Sc₂TeSe₂ (Immm) | r2SCAN+rVV10 | largest acousto-optic figure of merit for longitudinal sound 112.98 10⁻¹⁵ s³/kg | largest Brillouin figure n⁷p²/ρv 4491.8 10⁻⁹ m² s/kg | change of the mean refractive index with pressure 43.50 10⁻³ per GPa | largest stress-optic coefficient 25.5 per TPa
Dy3GaS6 (Cmc21) | r2SCAN+rVV10 | largest acousto-optic figure of merit for longitudinal sound 8.97 10⁻¹⁵ s³/kg | largest Brillouin figure n⁷p²/ρv 452.8 10⁻⁹ m² s/kg | change of the mean refractive index with pressure 10.61 10⁻³ per GPa | largest stress-optic coefficient 5.94 per TPa
Mg₂Cd₂Te₃Se (C2) | r2SCAN+rVV10 | largest acousto-optic figure of merit for longitudinal sound 3.88 10⁻¹⁵ s³/kg | largest Brillouin figure n⁷p²/ρv 28.4 10⁻⁹ m² s/kg | change of the mean refractive index with pressure -0.49 10⁻³ per GPa | largest stress-optic coefficient 37.4 per TPa
MgCd3S4 (P-43m) | r2SCAN+rVV10 | largest acousto-optic figure of merit for longitudinal sound 3.44 10⁻¹⁵ s³/kg | largest Brillouin figure n⁷p²/ρv 49.5 10⁻⁹ m² s/kg | change of the mean refractive index with pressure -0.52 10⁻³ per GPa | largest stress-optic coefficient 29.8 per TPa
KLaNb2O7 (Amm2) | r2SCAN+rVV10 | largest acousto-optic figure of merit for longitudinal sound 9.20 10⁻¹⁵ s³/kg | largest Brillouin figure n⁷p²/ρv 190.8 10⁻⁹ m² s/kg | change of the mean refractive index with pressure 6.98 10⁻³ per GPa
SrIn₂P₂ (P6₃/mmc) | r2SCAN+rVV10 | largest acousto-optic figure of merit for longitudinal sound 28.49 10⁻¹⁵ s³/kg | largest Brillouin figure n⁷p²/ρv 711 10⁻⁹ m² s/kg | change of the mean refractive index with pressure -12.43 10⁻³ per GPa | largest stress-optic coefficient 28.19 per TPa
BiZrO₄ (P-1) | r2SCAN+rVV10 | largest acousto-optic figure of merit for longitudinal sound 6.71 10⁻¹⁵ s³/kg | largest Brillouin figure n⁷p²/ρv 406.7 10⁻⁹ m² s/kg | change of the mean refractive index with pressure -1.04 10⁻³ per GPa | largest stress-optic coefficient 15.22 per TPa
Ca₃AlSb₃ (Pnma) | r²SCAN | largest acousto-optic figure of merit for longitudinal sound 32.63 10⁻¹⁵ s³/kg | largest Brillouin figure n⁷p²/ρv 1238.9 10⁻⁹ m² s/kg | change of the mean refractive index with pressure 16.22 10⁻³ per GPa | largest stress-optic coefficient 29.48 per TPa